formula	symmetry	case	functional	mean separation of the defect's aluminum atom from 6 neighbouring oxygen atoms [angstrom]	total spin magnetic moment [μ_B]
bixbyite In2O3	Ia-3	Al on In's site, charge 0, S6 symmetry	DFT (r2SCAN)	1.983	0